First-principles data

At the one-shot HSE06 on r2SCAN+rVV10 orbitals and geometries level, a T-phase (P42/nmc) HfO$_{2}$ (112) film with 8 layers of metal ions and vacuum on both sides (reference cell for hkl: 3.6 × 3.6 × 5.2 Å, O → NH substitutions per face: 1 per 36 Å²) (remark: not checked against measurements; it may have no barrier to the lower form; only metastable) shows an E$_{surf}$ (mean of both faces, relative to the crystal and free NH3 and H2O at 0 K) of 2.0 J m-2, a relative energy ΔE with the bulk m-phase (P21/c) and isolated NH$_{3}$ and H$_{2}$O at 0 K as reference states of 732.0 meV per cation and an energy of reaction of the bare film with NH$_{3}$ to release H$_{2}$O, per O replaced by NH (exothermic if negative) of 0.770 eV.

According to r2SCAN+rVV10, an isolated slab with 8 metal-atom layers built from bulk P21/c Hf$_{0.5}$Zr$_{0.5}$O$_{2}$ in the (110) orientation (alternating planes of hafnium and zirconium, subjected to a biaxial strain of -1.5%, pristine surfaces) (remark: not checked against measurements) has an E$_{surf}$ (mean of both faces, relative to the equally strained crystal) of 1.9 J m-2, an energy difference ΔE relative to the undeformed monoclinic (P21/c) bulk crystal of 562.0 meV per cation, an energy of the corresponding bulk at the same strain with respect to unstrained monoclinic (P21/c) bulk of 16.9 meV per cation and an absolute vacuum-level difference between the two surfaces of 0.05 eV.

According to r2SCAN+rVV10, a free-standing (111) slab of polar orthorhombic (Pca21) ZrO$_{2}$ with 5 cation layers (polar c axis, 46 Å² surface cell with 4 H$_{2}$O adsorbed per face and 1 H⁺ moved from the P+ face to the P− face) (remark: not checked against measurements) has an E$_{surf}$ (mean of both faces, relative to the crystal and free H2O at 0 K) of -0.3 J m-2, an excess energy over the bulk monoclinic (P21/c) polymorph and free H$_{2}$O molecules at 0 K of -56.4 meV per cation, a bulk energy difference ΔE, parent phase minus monoclinic (P21/c) phase of 34.8 meV per cation and a total adsorption energy E$_{ads}$ of H$_{2}$O per cell, referenced to the clean film (negative = exothermic) of -10.898 eV.